First-principles data

At the HSE06+D3 level, orthorhombic GaOCl (gallium oxide chloride) [Pca2₁] shows an energy of formation of -1.70 eV/atom. At the r²SCAN+rVV10 level, orthorhombic Bi3 Pd1 [Pnma] shows a bulk modulus of 44 GPa. According to DFT-r2SCAN, orthorhombic Ge1 Nb5 Sb1 Ti1 [Pmm2] has a net moment of 0.00 μB/atom. According to perturbation theory (r²SCAN), rhombohedral TlBiTe₂ (thallium bismuth ditelluride) [R3m] (temperature: 300, bands: hse06, carriers: holes, doping: 19) has an electronic permittivity, as AMSET was given it of 17.4. At the DFT-r2SCAN level, the (20-1) surface of Bi14O20(SO4) [Cm] shows a surface energy of 0.33 J/m2. According to DFT-r2SCAN, orthorhombic Dy3 Ga1 O6 [Cmc2₁] has a shear modulus of 70 GPa and a Young's modulus of 183 GPa. At the r²SCAN+rVV10 level, trigonal Al4 As2 Ge1 K2 Si1 [P3m1] shows a density of 3.03 g/cm³, an energy above competing phases of 6 meV/atom and a cohesive energy of 3.58 eV/atom. At the DFT-r2SCAN level, a tetragonal O6 Pt1 Te1 Zn1(111) slab [P4₂nm] (remark: may be polar) shows a surface energy of 1.40 J/m2.